Calculated properties

r2SCAN+rVV10 gives the (201̄) surface of ZrCu₂Tl₂Te₄ [C2/m, #12] a surface energy of 0.32 J/m^2.
DFT-r2SCAN gives AgCsTe₃ [C2/c, #15] an atomic volume of 39.5 Å³/atom.
DFT-r2SCAN predicts that calcium-ferrite-type CaGa₂O₄ has a shear modulus of 103 GPa and a Young's modulus of elasticity of 261 GPa.
r2SCAN+U gives double perovskite WMgGdNaO₆ an atomic volume of 11.6 Å³/atom.
r2SCAN+rVV10 predicts that the (11-22) surface of SrHg2 [P6/mmm] (remark: perhaps lowered by a distortion) has a surface energy of 0.72 J/m^2.
DFT-HSE06 gives La11LuIn20O48 [F222] a magnetic moment of 0.00 μ_B/atom.
DFT-PBEsol gives La₄CaN₄ [I4/m, #87] a calculated band-gap energy of 0.00 eV.
DFT-r2SCAN predicts that KSbO3 [R-3] has an electron density-of-states effective mass of 0.48 m_e, a m*_DOS,h of 22.64 m_e, a minimum CB to CB+1 separation ΔE_min around the CBM of 2.77 eV, a minimum directional electron effective mass of 0.40 m_e, an electron effective mass in the heaviest direction of 0.76 m_e and an energy separation between the CBM and the opposite-spin conduction band edge of 0.00 eV.